First-principles data

Crystal	Symmetry	System	Functional	Bulk modulus K [GPa]
Al3InP3As	P3m1, #156	constrained to the GaAl3P3As lattice	DFT-PBEsol	98